r2SCAN predicts that La3Rh2Ge4 [C2/m] has a field gradient Vzz (Rh) of 10.8 ×10²¹ V/m² and a field gradient's asymmetry (Rh) of 0.40.